compound	space group	system	functional	remark	result
H interstitial near the amorphous SiO2/amorphous InGaZnO4 interface	-	1.0 Å from interface 1 in a-InGaZnO4, bonded to 1 O for q = +1 and to 2 Ga for q = -1	HSE06 hybrid DFT	one site in one model; one charge is only metastable; this method missed its lab check; includes rebonding	mass-weighted atomic displacement on charge capture or emission, ΔQ (+1/-1) 20.0 amu^½ Å
monoclinic zirconium(IV) oxide	P21/c, no. 14	interstitial fluorine atom, net spin moment: 2 μB for charge +1, 1 μB for charge 0, metastable defect configuration for charge 0	HSE06 hybrid DFT	the same atoms are lower as another defect	mass-weighted structural difference ΔQ = (Σ m_i ΔR_i²)^½ between charge states +1 and 0 3.04 amu^½ Å; maximum ionic displacement between the +1 and 0 charge states 0.42 angstrom
β-Si3N4	P63/m	Zn on Si's site, net spin 1 μB at charge +1 and 2 μB at charge 0	HSE06 hybrid DFT	the spin is unsure	mass-weighted structural difference ΔQ = (Σ m_i ΔR_i²)^½ between charge states +1 and 0 3.98 amu^½ Å; maximum ionic displacement between the +1 and 0 charge states 0.73 angstrom
monoclinic HfO2	P21/c	Zr on Hf's site next to a vacancy of O, on the O site with 3 Hf neighbours at a mean 2.08 Å, net spin 0 μB at charge +2 and 1 μB at charge +1	DD-r²SCAN	-	mass-weighted structural difference ΔQ = (Σ m_i ΔR_i²)^½ between charge states +2 and +1 3.21 amu^½ Å; maximum ionic displacement between the +2 and +1 charge states 0.21 angstrom
O vacancy in the vicinity of the a-InGaZnO4/a-Al2O3 interface	-	layer: amorphous InGaZnO4, distance from interface 2: 0.7 Å, bonded atoms: 1 Al + 1 Ga + 1 In	HSE06 hybrid DFT	one site in one model; one charge is only metastable; the glass itself may hold the carrier; not converged with the cell's size; a lower structure may be missing; this method missed its lab check; includes rebonding	mass-weighted atomic displacement on charge capture or emission, ΔQ (+2/0) 19.2 amu^½ Å
alpha-quartz silicon(IV) oxide	-	gold dopant on a silicon site, net magnetization 2 μB (q = +1), 1 μB (q = 0)	HSE06 hybrid DFT	-	mass-weighted structural difference ΔQ = (Σ m_i ΔR_i²)^½ between charge states +1 and 0 3.76 amu^½ Å; maximum ionic displacement between the +1 and 0 charge states 0.46 angstrom
interstitial H near the interface of Si4O5N2 on Si(001)	-	1.9 Å into the amorphous Si4O5N2 from interface 2, bonded to 1 N at charge +1, bonded to 1 Si at charge -1	HSE06 hybrid DFT	one site in one model; its depth differs with its charge; this method missed its lab check; includes rebonding	mass-weighted atomic displacement on charge capture or emission, ΔQ (+1/-1) 5.6 amu^½ Å
an O vacancy near the interface of HfO2/SiO2 on Si(110)	-	2.9 Å into the amorphous HfO2 from interface 2, the first interface of SiO2 with HfO2, at a site bonded to 4 Hf	HSE06 hybrid DFT	one site in one model; one charge is only metastable; the defect moves or rebonds away from this site; a nearby site is lower; a lower state of another sort isn't counted; a lower structure may be missing; this method missed its lab check; includes rebonding	mass-weighted atomic displacement on charge capture or emission, ΔQ (+2/+1) 29.7 amu^½ Å
interstitial H in the near-interface region of the Al2O3/GaN(0001) system	-	4.6 Å inside the amorphous Al2O3 from interface 2, where it meets the N face (000-1) of GaN, charge +1 geometry bonded to 1 O, charge -1 geometry bonded to 1 Al	HSE06 hybrid DFT	one site in one model; its depth differs with its charge; this method missed its lab check; includes rebonding	mass-weighted atomic displacement on charge capture or emission, ΔQ (+1/-1) 6.9 amu^½ Å
zinc-blende InP	F-43m	vacancy of P, net spin 0 μB at charge +3 and 1 μB at charge +2	r2SCAN meta-GGA	one charge is never the lowest (negative U)	mass-weighted structural difference ΔQ = (Σ m_i ΔR_i²)^½ between charge states +3 and +2 7.23 amu^½ Å; maximum ionic displacement between the +3 and +2 charge states 0.35 angstrom
alpha-Al2O3	R-3c	interstitial Co, net spin 1 μB at charge 0 and 0 μB at charge -1	DD-r²SCAN	one charge is never the lowest (negative U)	mass-weighted structural difference ΔQ = (Σ m_i ΔR_i²)^½ between charge states 0 and -1 7.51 amu^½ Å; maximum ionic displacement between the 0 and -1 charge states 0.75 angstrom
O vacancy in the vicinity of the a-InGaZn4O7/a-Al2O3 interface	-	within a-InGaZn4O7, 2.6 Å beyond interface 2, first shell of 3 In	HSE06 hybrid DFT	one site in one model; the glass itself may hold the carrier; not converged with the cell's size; a lower structure may be missing; this method missed its lab check; includes rebonding	mass-weighted atomic displacement on charge capture or emission, ΔQ (+2/0) 9.6 amu^½ Å